DFT (LDA) run on MgY2Ag (space group Fm-3m) finished: lowest optical phonon at the zone centre (negative if imaginary) = 74.39 cm⁻¹
DFT-r2SCAN run on TiMg2O4 (space group P-3m1, trigonal), shear strain of +3% between the [1-100] and [0001] directions finished: lowest optical phonon at the zone centre (negative if imaginary) = 94.69 cm⁻¹, mean electronic relative permittivity = 3.285, long-wavelength refractive index (mean over directions) = 1.812; vs observed: unstrained TiMg2O4 (cubic, Fd-3m): refractive index = 1.959 (at 589 nm)
PET-OMat-S (machine-learned potential) run on Cr3Ta4 (space group P6/mmm, hexagonal), ε_[0001] = +2.4%, uniaxial finished: lowest optical phonon at the zone centre (negative if imaginary) = 87.55 cm⁻¹
DFT-HSE06 run on PbAl4Ni (space group P4/mmm, tetragonal) finished: lowest optical phonon at the zone centre (negative if imaginary) = 79.94 cm⁻¹
SevenNet-0 (machine-learned potential) run on TiRuCoGa (space group F-43m), at 2 GPa finished: lowest optical phonon at the zone centre (negative if imaginary) = 118.5 cm⁻¹
SevenNet-0 (machine-learned potential) run on Ni6TiZr (space group Cmmm, orthorhombic) finished: lowest optical phonon at the zone centre (negative if imaginary) = 96.17 cm⁻¹
MACE-MPA-0 (machine-learned potential) run on HgCdSTe (space group R3m, rhombohedral), -1.2% isotropic strain within the (10-10) plane finished: lowest optical phonon at the zone centre (negative if imaginary) = 20.85 cm⁻¹
MACE-MPA-0 (machine-learned potential) run on Al2CuRh (space group P6_3mc, hexagonal) finished: lowest optical phonon at the zone centre (negative if imaginary) = 71.91 cm⁻¹